An O atom (bonded to 1 In, 1 Ga and 1 Zn; to 2 Ga and 1 Zn without the defect; 2.72 Å from the defect) at an O vacancy holding two H (charge +2; as one H on metal and a hydroxyl; the missing O was bonded to 1 In, 1 Ga and 1 Zn; nearest metals In at 2.0 Å, Ga at 2.0 Å, Zn at 2.5 Å, Zn at 2.9 Å and Ga at 2.9 Å) in amorphous InGaZnO₄ generated with a cooling rate of 3 K/ps was studied in DFT (r2SCAN) (remark: such values missed their lab check; a learned potential made the glass), where its electric quadrupole coupling constant C_Q of the O-17 nucleus equals 5.50 MHz and its EFG asymmetry parameter η equals 0.04.